According to DD-PBE0 on HSE06 geometries, a substitutional N impurity at the O site in anatase TiO2 (charge +2, spin 1/2, about Cs symmetry, nucleus: Ti with 5 O at 1.84 to 2.09 Å and 1 N at 1.97 Å, 1.97 Å from the atom with the most spin) (remark: this charge is never the stable one) has an A_iso(⁴⁷Ti) of 3.81 MHz, an A_dip(⁴⁷Ti) (A∥ = A_iso + 2A_dip) of 0.21 MHz, a ⁴⁷Ti QCC of 32.0 MHz and a N↑ − N↓ in the atom's Voronoi cell of -0.020 electrons. According to optB88-vdW//rev-vdW-DF2, the formation of Ti(CH3)* and CH4* from Ti(CH3)2* and H* on the silicon-terminated TiSi(210) surface (indexed with b < c < a) (remark: the same calculation in rev-vdW-DF2 missed its lab check; the saddle is only one stage's, and another may be higher; a lower minimum lies just before the saddle; DFT didn't follow the whole path) has an energy barrier measured from the isolated adsorbed reactants of 0.75 eV. At the LDA level, perovskite SrTiO3 with 1 La for Sr and 1 Al for Ti in 4 formula units (lowest arrangement found, (001) film at +2% biaxial strain, space group P1, pseudocubic axes a ≤ b, single domain at 0 K and fixed strain) (remark: the same calculation in r2SCAN+rVV10 missed its lab check; functionals disagree on how polar it is; for one orientation of the dopants; the cell is polar, so this may be a frozen ferroelectric's response; its symmetry isn't settled; r2SCAN+rVV10 missed a lab check of how strain shifts anatase's soft mode; omits the quantum motion that keeps real SrTiO3 non-polar) shows a change in out-of-plane polarization from 0 to 1 MV/cm, for the softer sign of the field of 4.48 μC cm⁻² and a stored energy density at an out-of-plane field of 1 MV/cm in the softer direction of 1.95 J/cm³. At the ωB97X-D3(BJ) level, the transition state for the gas-phase ligand-exchange reaction Nb(CH3O)5 + SiH2Cl2 → Nb(CH3O)4Cl + SiH2ClOCH3 (step 1 of 2 on the singlet surface) shows an imaginary-mode wavenumber (magnitude) of 38 cm-1 and a Hirshfeld partial charge summed over the first reactant's atoms of 0.01 e.